We ran r2SCAN+rVV10 on Ba2BiNbN2 (space group P21/m) and found that its energy of formation is -1.13 eV/atom.

We ran DFT-r2SCAN on LaNi8BeSi4 (space group I4/mcm) and found that its net moment is 0.00 μB/atom.

We ran DD-r2SCANH with spin-orbit coupling on La2GaAlO6 (space group R-3) and found that its excess of the least direct gap over the band gap by DD-r2SCANH is 0.05 eV.

When ArTlTaCl6 (space group F-43m) is calculated with r2SCAN+rVV10, the volume is 26.8 Å³/atom.

When Cs2LuInCl6 (space group I4/m) is calculated with r2SCAN+rVV10, the volume is 33.5 Å³/atom.

When SrCm2HfO6 (space group P21) is calculated with DFT-r2SCAN, the density is 9.68 g/cm³, the energy above competing phases is 56 meV/atom and the cohesive energy is 6.80 eV/atom.

When LiGaH4 (space group P3121) is calculated with DFT-HSE06, the calculated band gap is 6.22 eV.

We ran DFT-PBE on In2S3 (space group Pmmn) and found that its density is 3.58 g/cm³, its energy above competing phases is 48 meV/atom and its cohesive energy is 3.27 eV/atom. When In2S3 (I41/amd) is measured, the density is 4.63 g/cm³ and the cohesive energy is 3.45 eV per atom (heats of formation).

When (C2H8N)2(Br2)Br2 (space group P-1) is calculated with r2SCAN+rVV10, the density is 2.27 g/cm³, the energy above competing phases is 93 meV/atom and the cohesive energy is 3.52 eV/atom.

When CaSn2F6 (space group P-1) is calculated with r2SCAN+rVV10, the net moment is 0.00 μB/atom.

We ran DFT-HSE06 on Mg2MnWO6 (space group R3) and found that its calculated least direct gap is 3.43 eV and its density is 5.86 g/cm³.

When LiYbSb (space group P-62m) is calculated with DFT-r2SCAN, the volume is 24.2 Å³/atom.

We ran DFT-r2SCAN on LiYScIr (space group P4/nmm) and found that its volume is 19.1 Å³/atom.

We ran r2SCAN+rVV10 on CaHgSn (space group P63/mmc) and found that its density is 7.44 g/cm³, its cohesive energy is 2.69 eV/atom and its states at Fermi level is 0.214 per eV per atom.

We ran DFT-PBE on Cu3Co4O12 (space group Im-3) (no spin) and found that its bulk modulus is 207 GPa.

We ran r2SCAN+D4 on LuBr3 (space group R-3) and found that its density is 5.14 g/cm³ and its energy above competing phases is -411 meV/atom. As measured, LuBr3 (R-3) has a density of 5.17 g/cm³ (rhombohedral).

We ran HSE06+D3 on BeCN2 (space group R3m) and found that its volume is 8.8 Å³/atom.

When PtTl (space group P6/mmm) is calculated with r2SCAN+rVV10, the net moment is 0.00 μB/atom.

We ran r2SCAN+U+rVV10 on CaMn2(OH)8 (space group I41/a) and found that its net moment is 0.00 μB/atom.

When Zr2CS (space group R-3m) is calculated with DFT-r2SCAN, the bulk modulus is 172 GPa. Measurements on Zr2CS (MAX 211) find a bulk modulus of 186 GPa (anvil cell compression).

We ran r2SCAN with spin-orbit coupling in second variation on Cs2FeAuF6 (space group P4/mmm) and found that its orbital moment of the most magnetic atom in r2SCAN is 0.008 μB.

We ran DFT-HSE06 on KTlSe2 (space group I4/mcm) and found that its calculated band gap is 1.97 eV.

We ran DFT-HSE06 on Ag2PdO2 (space group Immm) and found that its calculated band gap is 0.99 eV.

We ran DFT-r2SCAN on NaCoN (space group Cmcm) and found that its energy of formation is 0.12 eV/atom.

When LuSBr (space group Pmmn) is calculated with r2SCANh, the calculated band gap is 3.92 eV.

We ran DFT-r2SCAN on HfClF3 (space group Pnma) and found that its net moment is 0.00 μB/atom.

When SrOsF8 (space group P-42m) is calculated with DFT-HSE06, the calculated least direct gap is 2.31 eV.

We ran r2SCAN+U+rVV10 on NiCoCl4 (space group Imma) and found that its energy of formation is -1.04 eV/atom.

We ran DFT-r2SCAN on cristobalite-type BPO4 and found that its energy of formation is -2.47 eV/atom.

When Mo9O21(PO4) (space group P1) is calculated with r2SCAN+U, the volume is 13.0 Å³/atom.

When Be3H4Cl2 (space group C2) is calculated with DFT-HSE06, the energy of formation is -0.53 eV/atom.

When Li2W3O10 (space group C2) is calculated with DFT-PBE, the net moment is 0.00 μB/atom.